Calculated properties

| crystal | space group | measured | theory | result |
|---|---|---|---|---|
| antifluorite Mg2Ge | - | formation enthalpy = -115 kJ/mol, or -0.399 eV/atom (CaF2 type (C1), 298 K) | B3LYP | energy of formation -0.41 eV/atom |
| Hf2CoSi2 | C2/m | - | r²SCAN | shear modulus 112 GPa; Young's modulus 276 GPa |
| RbTaSBr4 | C2 | - | G0W0@r²SCAN (with r²SCAN's spin-orbit coupling added) | computed least direct gap by G0W0 with spin-orbit coupling 3.77 eV; computed excess of the least direct gap over the band gap by G0W0 with spin-orbit coupling 0.17 eV |
| BiSc6Te5 | C2/m | - | r²SCAN+rVV10 | density 6.08 g/cm³; energy above competing phases 63 meV/atom; cohesive energy 4.58 eV/atom; states at Fermi level 0.67 per eV per atom |